According to r2SCAN+U, K2NiF4-type SrLaCoO4 in I4mm, no. 107 has an average Bader charge of Sr of 1.58 e, an average Bader charge of La of 2.10 e, an average Bader charge of Co of 1.50 e and an average Bader charge of O of -1.29 e. At the r²SCAN level, ordered ScMg0.5Zn1.5 in P-3m1, no. 164 shows an average Bader charge of Sc of 1.43 e, an average Bader charge of Mg of 1.52 e and an average Bader charge of Zn of -1.46 e. According to r²SCAN, Tl2Pd3PtS6 in P-3m1, no. 164 has an average Bader charge of Tl of 0.62 e, an average Bader charge of Pd of 0.32 e, an average Bader charge of Pt of 0.54 e and an average Bader charge of S of -0.46 e. At the r²SCAN level, Y2CoB10 in Pbam, no. 55 shows an average Bader charge of Y of 1.93 e, an average Bader charge of Co of -0.02 e and an average Bader charge of B of -0.38 e. At the r2SCAN+rVV10 level, Rb2PbTh2Te6 in C2/m, no. 12 shows an average Bader charge of Rb of 0.80 e, an average Bader charge of Pb of 0.80 e, an average Bader charge of Th of 2.06 e and an average Bader charge of Te of -1.09 e. At the r²SCAN level, PdCu6Ag in P4/mmm, no. 123 shows an average Bader charge of Pd of -0.41 e, an average Bader charge of Cu of 0.10 e and an average Bader charge of Ag of -0.17 e. According to r2SCAN+U, Ba2CrAmO6 in Fm-3m, no. 225 has an average Bader charge of Ba of 1.58 e, an average Bader charge of Cr of 1.88 e, an average Bader charge of Am of 2.39 e and an average Bader charge of O of -1.24 e. According to r2SCAN+rVV10, Ba2CuAl in R3m, no. 160 has an average Bader charge of Ba of 0.76 e, an average Bader charge of Cu of -1.30 e and an average Bader charge of Al of -0.23 e.